When Hf at the Si position next to P at the Si position in β-Si3N4 (charge -1, atom: N with 1 P at 1.62 Å, 1 Si at 1.69 Å and 1 Hf at 2.04 Å, 1.6 Å from the defect) is calculated with HSE06 ΔSCF on r²SCAN geometries (remark: such values missed their lab check), the nitrogen 1s core-electron binding energy minus its value at the same site in the defect-free lattice is -0.69 eV and the N 1s XPS chemical shift vs. the mean of all nitrogen sites in the defect-free crystal is -1.00 eV.

We ran r²SCAN ΔSCF on r²SCAN+rVV10 geometries on an N atom (in C16H41HfN4; bonded to 2 C and Hf; N-C 1.45 to 1.46 Å, N-Hf 2.06 Å; one of 2 alike) of reacted Hf(NEt2)4 (turned into C16H41HfN4 (with H from the slab, on O)) on ZrO2(-111) (monoclinic, hydroxylated, bridging OH at 4.5 nm⁻²) (surface coverage 0.56 nm⁻²) (remark: not checked against measurements; other products may be lower) and found that its N 1s core-level shift (CLS) vs. N bonded to 2 C and Hf in gas-phase TDEAH is -0.66 eV, its initial-state part of the N 1s shift (relative to N bonded to 2 C and Hf in gaseous Hf(NEt2)4) is 0.12 eV and its final-state (screening) part of the N 1s shift (relative to N bonded to 2 C and Hf in gaseous Hf(NEt2)4) is -0.78 eV.

When an N atom (bonded to 3 Si at 1.70 to 1.92 Å; 2.7 Å from the defect's centre; 1.0 Å into the amorphous Si3N4 from the interface) at an O vacancy (charge -1; spin moment 1 μB; 0.4 Å into the amorphous SiO2 from the interface) in a stack of layer of SiO2 on top of Si3N4 is calculated with HSE06 ΔSCF (remark: atoms' shifts narrowly missed their lab check; one small model of the interface; the mean of any spin-split line; the carrier is trapped on other atoms nearby), the defect-induced shift in the N 1s binding energy of the same atom is -1.55 eV.

We ran PBEsol ΔSCF on r²SCAN+rVV10 geometries on an N atom (in C9H16HfN2; bonded to 2 C and Hf) of the adsorbed product of the step O-Hf(C5H5)(NMe2)2* + H → O-Hf(C5H5)(NMe2)(NMeCH2)* + H2 (earlier: HfCp(NMe2)3 binds at O-H and loses NMe2 as HNMe2) on α-cristobalite SiO2(101) surface with 4.9 single silanol groups per nm² (surface coverage 0.61 nm⁻²) (remark: not checked against measurements; the product may have lower forms) and found that its N 1s CLS referenced to N bonded to 2 C and Hf in free CpHf(NMe2)3, average of 3 like atoms is 1.16 eV.